Ni2Au2In (C2/c), tin atom occupying an indium lattice site, site fraction 1/6 by HSE → substitutional energy -0.05 eV
Al5P3AsSb (R3m), (11-20) surface, 8.0 Å film by GGA-PBEsol → E_vac − E_CBM 4.41 eV
Cu2Ti3CrS8 (R-3m) by GGA-PBEsol (remark: not the ground state; doubtful) → spin polarisation near the Fermi level -6.59 %
W7Co6 (R-3m), (10-11)-oriented surface, slab thickness = 8.1 Å by MACE-MPA-0 (machine-learned potential) → surface energy γ 3.09 J/m2